Calculated properties

Within CCSD(T)//ωB97X-D3(BJ), the gas-phase EI fragmentation GaI₃ + e⁻ → [GaI₂]⁺ + I + 2e⁻ (remark: not checked against measurements) is found to have a thermochemical threshold at 0 K of 10.10 eV.
the V_O-2H complex in a-InGaZnO with In:Ga:Zn = 5:1:3 (site average) was studied in HISS (remark: a learned potential made the glass; not checked against measurements), where its (2+/0) thermodynamic transition level below the conduction band edge equals -0.57 eV and its E_CBM − ε(+2/0), with any energy-lowering hop made in each charge state equals -0.42 eV.
An In atom (bonded to 5 O; 2.48 Å from the defect) at an O vacancy holding one H (charge +1; as H on metal; the missing O was bonded to 1 In and 2 Ga; nearest metals Ga at 1.8 Å, Ga at 2.0 Å, In at 2.5 Å, In at 3.2 Å and Zn at 3.2 Å) in amorphous InGaZnO4 (cooled at 270 K/ps) was studied in r²SCAN (remark: such values missed their lab check, which had only other elements; a learned potential made the glass; includes a lasting rearrangement of the glass), where its ¹¹⁵In NQCC (C_Q) equals -321 MHz and its asymmetry parameter of the nuclear quadrupole interaction equals 0.73.
the dissociative (e,2e) reaction of gas-phase HfClBr₃ leading to neutral HfClBr₂ and the Br⁺ ion was studied in PBE0-D3(BJ)//ωB97X-D3(BJ) (remark: not checked against measurements), where its thermochemical threshold at 0 K equals 16.26 eV.
Within harmonic transition-state theory on optB88-vdW//rev-vdW-DF2, COOH(ads) → CO₂(ads) + H(ads) on Si-terminated PtSi(011) (axes b < a < c) (remark: the same calculation in rev-vdW-DF2 missed its lab check on barriers) is found to have a base-10 logarithm of the forward reaction rate constant in s⁻¹ at 200 °C of 5.1, a base-10 logarithm of the forward reaction rate constant in s⁻¹ at 300 °C of 6.2, a base-10 logarithm of the forward reaction rate constant in s⁻¹ at 400 °C of 6.9 and a log10 of the reverse reaction rate per site in s⁻¹ at unit coverages and 300 °C of 1.0.
An O atom (bonded to 2 In and 1 Ga at 1.85 to 2.13 Å) in amorphous ternary oxide containing indium and gallium in a mole ratio of 3 to 1 (defect-free, melt-quenched sample 3) was studied in HSE06 on r²SCAN geometries (remark: such values missed their lab check; a learned potential made the glass), where its oxygen-17 quadrupolar coupling C_Q equals 4.04 MHz.
Within HSE06-D3(BJ)//r²SCAN+rVV10 with a ωB97M-V cluster correction, the etch step (*N)2(*NH)SiF + H2O(g) → (*N)2SiF(OH)···*NH2 (H2O adding across the Si-N back bond (to *NH); biaxially strained by -4%) on β-Si₃N₄(0001) with a mixed termination of 6.0 NH₂ nm⁻² and 6.0 NH nm⁻² (supercell cross-section 1.38 nm²) (remark: not checked against measurements) is found to have an adsorption energy ΔE_ads of the unreacted species (more negative = more strongly bound) of -0.43 eV and a product energy relative to the separated reactants of 0.75 eV.
Within PBEsol on r²SCAN+rVV10 geometries, a periodic (001) heterostructure of rutile-structured TiO₂ and ZrO₂ (7 and 1 cation planes in turn, stress-free, space group Pmna, the ideal rutile cell's axes a ≤ b) (remark: not checked against measurements) is found to have an average a-axis dynamical effective charge of titanium of 6.01 e, a ⟨Z*bb⟩ of Ti of 6.01 e, an avg. Ti Born effective charge (BEC, cc component) of 7.26 e, an average a-axis dynamical effective charge of zirconium of 5.92 e, a ⟨Z*bb⟩ of Zr of 5.92 e and an avg. Zr Born effective charge (BEC, cc component) of 7.67 e.
Within r²SCAN with HSE06 band edges + a polaron self-interaction correction, a lanthanum-for-boron substitution (La_{B}) in Al₇BN₈ [Cm, No. 8] (atomically ordered alloy) (remark: the carriers may be the host's own; such peaks were too low in GaN) is found to have a vertical emission energy for radiative electron capture by the +1 state of 3.93 eV.
Within HSE06 on r²SCAN geometries, a Ga atom (with a share of the trapped electrons; neighbours O at 1.88, 1.89 and 1.94 Å; nearest metal Zn at 2.75 Å; 1.46 Å from the defect) at an O vacancy (charge 0; the missing O was bonded to 2 In, 1 Ga and 1 Zn; nearest metals Ga at 1.5 Å, In at 1.9 Å, Zn at 2.0 Å, In at 2.6 Å and Ga at 3.0 Å) in amorphous In-Ga-Zn oxide (In:Ga:Zn = 3:1:2) (remark: such values missed their lab check; a learned potential made the glass) is found to have a nuclear quadrupole coupling constant C_Q of ⁷¹Ga of 11.6 MHz and an asymmetry parameter of the nuclear quadrupole interaction of 0.78.
A molybdenum-for-zirconium substitution (Mo_{Zr}) in monoclinic zirconium oxide [P2₁/c, No. 14] (spin-polarized, total moment 1 μB at charge state +1 and 2 μB at charge state 0) was studied in r²SCAN (remark: such energies were too low in their lab check), where its vertical photoluminescence energy for electron capture at charge +1 equals 1.11 eV and its vertical electron photoionization energy of the defect in charge state 0 equals 2.92 eV.
Within r²SCAN, the carbon interstitial (Cᵢ) in monoclinic hafnium dioxide (charge +4, C1 symmetry, local vibrational mode: the highest of 4) (remark: the structure may be metastable in r2SCAN) is found to have a mode kinetic energy fraction on the defect C of 0.80, a kinetic energy distribution (KED) fraction for the more strongly contributing of 2 O atoms located 1.39 Å from the defect C of 0.10, a fraction of the mode's kinetic energy on an O atom 1.39 Å from the defect's C (smaller fraction of 2 such atoms) of 0.03, a normalized kinetic energy distribution (KED) weight in the mode for a neighboring O atom 1.40 Å away from the defect's C of 0.03 and a normalized kinetic energy distribution (KED) weight in the mode for a neighboring O atom 1.43 Å away from the defect's C of 0.02.
Within optB88-vdW//r²SCAN+rVV10, butanethiol adsorbed on clean Mo(110) (simulation cell cross-section 1.12 nm²) (remark: not checked against measurements) is found to have an adsorption energy of the intact molecule, negative when bound of -1.84 eV.
The reaction O-H* + Ru(PhEt)(Et-chd) → O-Ru(Et-chd)(PhEt·H)* (Ru(PhEt)(Et-chd) = (1-ethyl-1,4-cyclohexadiene)(ethylbenzene)ruthenium) on Cu₂O(100) with 5.6 bridging OH/nm² (model of native copper oxide) (simulation cell cross-section 1.43 nm²) was studied in HSE06-D3(BJ)//r²SCAN+rVV10 (remark: r2SCAN+rVV10 missed its lab check on barriers; a lower path may exist), where its ΔETS (vs. separated reactants) equals 0.65 eV.
missing oxygen atom in amorphous Ga-Zn oxide with an Ga-to-Zn atomic ratio of 2:1 (168-atom supercell, sample 7, EF at the CBM, referenced to ½O₂) was studied in DD-PBE0 (remark: a learned potential made the glass; not checked against measurements), where its formation energy at the most stable site in charge state 0 equals 2.99 eV.
Cu on Ga's site in zinc-blende GaP [F-43m] (charge -2) was studied in HSE, where its Cu self-force constant (same in all directions) equals 6.4 eV/Å².